Simulation summary

According to HISS, the (010) surface of Ag2AuGaF6 (C2/m) (4.3 Å film) has a calculated band gap of 4.20 eV.
At the DFT (PBEsol) level, YSiO (112̄0) (R3̄m) (9.4-Å-thick slab) shows a calculated band gap of 0.00 eV.